Computed values

[r2SCAN with HSE06 band edges] Y4Ti3GeO14 [R-3m], Al_Ti center, defect formation energy minimized over growth conditions (remark: further charges may be stable): formation energy with Fermi level in mid gap = 0.21 eV
[r2SCAN with HSE06 band edges] Bi2ZnZrO6 [R3], Nb_Zr center, defect formation energy minimized over growth conditions: formation energy with Fermi level in mid gap = -0.46 eV
[r2SCAN+rVV10] cubic MgAg (110) on top of monoclinic SrAl4O7 (001) (remark: this method failed a lab check: work of separation): work of separation = 1.14 J/m²
[G0W0@r2SCAN, plus r2SCAN's shift by spin-orbit coupling] n = 2 Ruddlesden–Popper Sr3Ti2O7, geometry optimized with r2SCAN: calculated band gap = 3.65 eV [lab value: band gap = 3.2 eV (layered perovskite)]
[r²SCAN] germanium dioxide (GeO2) [I-4m2], at 600 kelvin: lattice thermal conductivity = 4.5 W/(m K), isotopically pure lattice thermal conductivity = 4.5 W/(m K), lattice thermal conductivity in 100 nm grains = 3.7 W/(m K), lattice thermal diffusivity = 2.1 mm²/s, heat capacity weighted anharmonic linewidth percent of frequency = 3.1
[r²SCAN] K2CaSi2O5(CO3) [P6_322], at 300 kelvin: frequency below which heat is carried in 100 nm grains (50%) = 141 cm-1
[r2SCAN+SOC] V6PdGe [Pm-3]: magnetic anisotropy constant = -0.011 MJ/m³, magnetic anisotropy energy = -0.0013 meV per magnetic atom
[r²SCAN] TlCd(NO2)3 [R3]: rms displacement at 298 K (Tl, c) = 0.172 Å, rms displacement at 298 K (Tl, perpendicular to c) = 0.184 Å, rms displacement at 298 K (Cd, c) = 0.110 Å, rms displacement at 298 K (Cd, perpendicular to c) = 0.114 Å, rms displacement at 298 K (N, c) = 0.133 Å, rms displacement at 298 K (N, perpendicular to c) = 0.132 Å
[r²SCAN] PtAgAu [C2/m], 197Au Mössbauer spectrum: quadrupole splitting (Au) = -0.72 mm/s, field gradient Vzz (Au) = -6.60 ×10²¹ V/m², field gradient's asymmetry (Au) = 0.38
[r2SCAN+SOC] MnNi2CuN [P4/mmm]: orbital moments (spins along c, Mn) = 0.009 μB, orbital moments (spins along a, Mn) = 0.007 μB
[r²SCAN] La3IrGa3Sn2 [P-62m]: quadrupole coupling size (Ir) = 41.3 MHz, highest NQR line (Ir) = 20.7 MHz
[r2SCAN+rVV10] a-GaTe9: formation energy = 0.015 eV/atom
[r2SCAN+SOC] MnNi6Pt12 [R-3]: orbital moments (spins along c, Mn) = 0.036 μB, orbital moments (spins along c, Ni) = 0.019 μB, orbital moments (spins along a, Mn) = 0.040 μB, orbital moments (spins along a, Ni) = 0.030 μB
[r2SCAN+SOC] Tl2RuBr2Cl4 [C2/m]: magnetic anisotropy constant = 0.97 MJ/m³, magnetic anisotropy energy = 1.5 meV per magnetic atom
[r²SCAN] Mg2Co2Si [P4/mbm] (remark: The state that began with all its spins parallel has moments of quite other sizes, and lies 15 meV per spin above this order in r2SCAN, which is far more than in the model. So its spins don't follow the model, and none of these values can be relied on): Curie Weiss temperature = 713 K
[r2SCAN+U] iron(III) phosphite (Fe2(HPO3)3) [P6_3/m], at 300 kelvin: lattice thermal conductivity within one 100 nm grain (a) = 1.2 W/(m K), lattice thermal conductivity within one 100 nm grain (b) = 1.2 W/(m K), lattice thermal conductivity within one 100 nm grain (c) = 5.8 W/(m K)
[r2SCAN+SOC] V3AsTe3 [P6_3/m]: orbital moments (spins along c, V) = 0.007 μB, orbital moments (spins along c, As) = 0.002 μB, orbital moments (spins along a, As) = -0.001 μB
[r2SCAN+rVV10] YbPb2P2 [R-3m]: states at Fermi level with spin-orbit coupling = 0.32 per eV per atom
[r2SCAN with HSE06 band edges] RbLuO2 [R-3m], Cl_O center, defect formation energy minimized over growth conditions (remark: further charges may be stable): formation energy with Fermi level at valence band top (charge +1) = -0.64 eV
[r2SCAN shifted to the HSE06 gap] AgV2O6 [P-1]: direct absorption at 589 nm = 42 per μm
[r2SCAN with HSE06 band edges] BaGeTeO6 [P-6c2], Te_Ge center (remark: further charges may be stable): transition level above valence band (+2/0) = 3.03 eV, transition level below conduction band (+2/0) = 1.92 eV
[r²SCAN] Na2Hg2OsO6 [C2/m]: quadrupole coupling size (Hg) = 674 MHz, highest NQR line (Hg) = 337 MHz, field gradient Vzz (Os) = -26.0 ×10²¹ V/m², field gradient's asymmetry (Os) = 0.20, quadrupole coupling size (Os) = 541 MHz, highest NQR line (Os) = 272 MHz
[r2SCAN+SOC] Li3GdSb2 [P-3m1]: orbital moments (spins along [0.02 0.05 1], Gd) = 0.019 μB
[r2SCAN+rVV10] BaSnS2 [Pm]: rms displacement along one axis at 298 K (Ba) = 0.102 Å, rms displacement along one axis at 298 K (Sn) = 0.115 Å, rms displacement along one axis at 298 K (S) = 0.112 Å